Simulation summary

[r²SCAN+rVV10] Pm-3m YbIn(100) on Fm-3m ThN(100): work of separation per unit area = 2.16 J m-2, shortest distance across the interface = 2.37 Å, ΔΦ (YbIn relative to ThN) = 0.51 eV
[r²SCAN+rVV10] AlAs(110) grown on ZnGeAs₂(110), lattice match 4 (remark: this method missed its lab check): valence-band edge of AlAs above that of ZnGeAs₂ = -0.58 eV, conduction-band edge of AlAs above that of ZnGeAs₂ = 0.50 eV
[DFT-r2SCAN] C_Si at the Er₃Si₅(0001)/Si(111) interface, incorporated dose: 1.3x10^14 at/cm2 (remark: another sort of site lies lower; an idealized interface; this method failed its lab check): relative energy (Si site in bulk-like Er₃Si₅ vs. main interface site) = 0.60 eV, E(interstitial in Er₃Si₅ bulk) − E(main interface site) = -0.06 eV
[r²SCAN+rVV10 with HSE06 band edges] I-42d CuGaSe2(101) on R-3m Th3N4(0001): valence-band edge of CuGaSe₂ above that of Th₃N₄ = 0.08 eV, conduction-band edge of CuGaSe₂ above that of Th₃N₄ = -0.79 eV
[r²SCAN+rVV10] monoclinic ZrO₂(110) on top of Au(100) (remark: this method missed its lab check): zero-frequency relative permittivity of the film's bulk crystal in the out-of-plane direction = 21.6, bulk-crystal electronic permittivity of the film material in the film's out-of-plane direction = 5.01
[r²SCAN with HSE06 band edges] largely disordered NbPb on amorphous ZrO2 with 4.5 O/nm² between them (remark: a learned potential made the glass; doubtful): p-type Schottky barrier = 3.812 eV
[r²SCAN+rVV10] CaGeN₂(001) on top of SrMnO₃(100): work of separation per unit area = 2.80 J m-2, shortest distance across the interface = 1.79 Å, interface dipole potential = -1.34 eV
[r²SCAN+rVV10 with HSE06 band edges] P3121 GeO2(10-10) on Pmc21 ScAlN2(100) [wurtzite (11-20)]: valence-band edge of GeO₂ above that of ScAlN₂ = -2.07 eV, conduction-band edge of GeO₂ above that of ScAlN₂ = -0.84 eV